Relaxed structures from a DFT study of the reaction WO2Cl2* → WOCl2* + O* on Si-terminated tetragonal WSi2(112) precovered with 5.6 I per nm²

They can include metastable forms and reference structures, such as a clean host or a free molecule. Learned potentials proposed many of the starting structures, and made any amorphous part.

A slab (I7Si60W24), relaxed in rev-vdW-DF2 with the first 48 atoms held:
91
Lattice="12.8777 0 0 -3.2607 9.6582 0 0 0 25" pbc="T T F"
Si 3.079 3.092 6
Si 9.518 3.092 6
Si -0.154 6.311 6
Si 6.285 6.311 6
Si 3.051 9.531 6
Si 9.49 9.531 6
Si 5.51 2.3 6.67
Si 11.949 2.3 6.67
Si 2.276 5.519 6.67
Si 8.715 5.519 6.67
Si -0.957 8.739 6.67
Si 5.482 8.739 6.67
W 1.479 1.485 7.322
W 7.918 1.485 7.322
W 4.685 4.705 7.322
W 11.124 4.705 7.322
W 1.451 7.924 7.322
W 7.89 7.924 7.322
Si 3.887 0.671 7.973
Si 10.326 0.671 7.973
Si 0.654 3.89 7.973
Si 7.093 3.89 7.973
Si 3.86 7.109 7.973
Si 10.299 7.109 7.973
Si 3.085 3.098 8.643
Si 9.524 3.098 8.643
Si -0.148 6.317 8.643
Si 6.29 6.317 8.643
Si 3.057 9.537 8.643
Si 9.496 9.537 8.643
W 5.493 2.283 9.294
W 11.932 2.283 9.294
W 2.26 5.503 9.294
W 8.699 5.503 9.294
W -0.973 8.722 9.294
W 5.465 8.722 9.294
Si 1.462 1.468 9.946
Si 7.901 1.468 9.946
Si 4.668 4.688 9.946
Si 11.107 4.688 9.946
Si 1.435 7.907 9.946
Si 7.874 7.907 9.946
Si 3.893 0.676 10.616
Si 10.332 0.676 10.616
Si 0.66 3.896 10.616
Si 7.099 3.896 10.616
Si 3.866 7.115 10.616
Si 10.304 7.115 10.616
W -0.156 6.302 11.24
W 3.078 3.083 11.3
W 9.516 3.095 11.251
W 6.279 6.315 11.259
W 3.046 9.537 11.27
W 9.508 9.532 11.275
Si -0.912 8.71 11.843
Si 5.493 2.317 11.877
Si 11.949 2.287 11.885
Si 8.715 5.515 11.855
Si 5.478 8.731 11.877
Si 2.255 5.516 12.057
Si 7.919 1.472 12.706
Si 7.872 7.896 12.745
Si 1.466 1.476 12.788
Si 4.679 4.725 12.757
Si 11.082 4.685 12.778
Si 1.425 7.858 12.842
W 10.341 0.695 13.133
W 7.131 3.921 13.13
W 10.3 7.108 13.123
W 3.917 0.667 13.234
W 0.611 3.883 13.2
W 3.944 7.191 13.2
Si 3.076 9.512 13.832
Si 3.24 3.024 13.88
Si 9.444 3.067 13.858
Si -0.189 6.3 13.87
Si 6.3 6.276 13.855
Si 9.38 9.53 13.887
Si -1.209 8.87 14.287
Si 5.919 2.168 14.485
Si 11.773 2.505 14.505
Si 8.723 5.617 14.464
Si 5.665 8.76 14.483
Si 1.819 4.308 15.288
I 3.157 6.425 15.81
I 0.169 9.548 16.27
I 6.041 2.422 16.974
I 11.24 2.417 16.954
I 8.793 5.796 16.952
I 5.651 8.756 16.993
I 1.95 3.454 17.614
